DFT results

| Crystal | Case | Functional | Remark | Average bond length d of NH2 with 1 cation neighbor on the lower-vacuum-level side [Å] | ⟨q_Bader⟩ for NH2 coordinated by 1 cation on the lower-E_vac surface [e] | Average metal–oxygen bond distance for O bonded to 3 cations on the side with the lower vacuum level [Å] | Mean Bader charge on O atoms coordinated by 3 cations on the lower-vacuum-level face [e] | Average bond length d of OH with 1 cation neighbor on the lower-vacuum-level side [Å] | ⟨q_Bader⟩ for OH coordinated by 1 cation on the lower-E_vac surface [e] |
|---|---|---|---|---|---|---|---|---|---|
| unsupported (112) nanosheet comprising 8 cationic layers of t-Hf0.5Zr0.5O2 (P42/nmc) | 3.6 x 3.6 x 5.2 Å reference cell for hkl, interleaved Hf and Zr planes, top and bottom surfaces each with 1 NH3 adsorbed per 37 Å² cell | r2SCAN+rVV10 | not checked against measurements; it may have no barrier to the lower form; sensitive to the arrangement of H; only metastable | 2.04 | -0.58 | 2.09 | -1.31 | 1.96 | -0.65 |